DFT results

We ran DFT (PBEsol) on Hf2IrAl3 [No. 166] and found that its room-temperature resistivity is 27.7 μΩ·cm.